First-principles data

Crystal	Space group	System	Theory	Result
CuRuYLa	F-43m, no. 216	-	GGA-PBEsol	atomic volume 20.8 Å³ per atom
AlMg₂Ca₃	P2/m, no. 10	neutral Mg-on-Al antisite, supercell size: 48 atoms	DFT-LDA	N(E) within ~0.4 eV of E_F 0.731 states/eV per atom